Calculated properties

Q: What does DFT (PBEsol) give for ordered Hf0.25Ti0.75Si (space group Pmc2_1, #26)?
A: The energy of formation is -0.8 eV per atom.